## V_O–NH complex near the o-Hf<sub>0.5</sub>Zr<sub>0.5</sub>O<sub>2</sub>(100)/a-SiO<sub>2</sub> interface, orthorhombic Hf<sub>0.5</sub>Zr<sub>0.5</sub>O<sub>2</sub> side, distance to interface 1 = 0.3 Å
TASK results
remark: one site in one model; a metastable level in HSE06; the passivant doesn't stay bonded at the defect; a nearby site is lower; a lower state of another sort isn't counted; includes a wider rearrangement of the stack; its depth differs with its charge; the same calculation in HSE06 missed its lab check
defect charge transition energy (+3/+2) above the valence band edge of orthorhombic Hf<sub>0.5</sub>Zr<sub>0.5</sub>O<sub>2</sub>: 1.89 eV

## O-vacancy defect near the Hf<sub>0.5</sub>Zr<sub>0.5</sub>O<sub>2</sub>(100) (orthorhombic)/Al<sub>2</sub>O<sub>3</sub> (amorphous) interface, z = 0.7 Å into amorphous Al<sub>2</sub>O<sub>3</sub>, with z = 0 at interface 1
r2SCAN results
remark: one site in one model; the glass itself may hold the carrier; the same calculation in HSE06 missed its lab check
defect charge transition energy (+1/0) above the valence band edge of orthorhombic Hf<sub>0.5</sub>Zr<sub>0.5</sub>O<sub>2</sub>: 4.04 eV